First-principles data

B3LYP-D4/C-PCM predicts that the second transition state in the aqueous cleavage of the Ge-Ge bond of Ge(GeH3)2(OH)-GeH3 (a cluster model of germanium) by HF with H3O⁺ (3 further explicit waters, etchant at 1 mol/L, its parts already together, associative path; at this point: Ge-Ge breaks) has a Ge-Ge distance (bond to the leaving group) of 3.402 Å and a magnitude of the imaginary frequency of 33 cm-1.
B3LYP-D4/C-PCM gives the third transition state in the aqueous cleavage of the Ge-Ge bond of Ge(OH)2F-GeH3 (a cluster model of germanium) by OH⁻ (3 further explicit waters, etchant at 1 mol/L, associative path; at this point: Ge-O forms) a Ge-Ge distance (bond to the leaving group) of 4.472 Å, a magnitude of the imaginary frequency of 74 cm-1, a Ge-O distance (forming bond) of 2.848 Å and an angle between the forming bond and the bond to the leaving group of 52 degrees.
B3LYP-D4/C-PCM predicts that the first intermediate in the aqueous cleavage of the Ge-Ge bond of Ge(OH)-Ge at a corner of a ten-atom cage cut from germanium and capped with H, as on a (111) face (a cluster model of germanium) by HF (3 further explicit waters, etchant at 1 mol/L, associative path; at this point: adduct) has a Ge-Ge distance (bond to the leaving group) of 2.529 Å, a Ge-F distance (new bond) of 2.121 Å and an angle between the new bond and the bond to the leaving group of 164 degrees.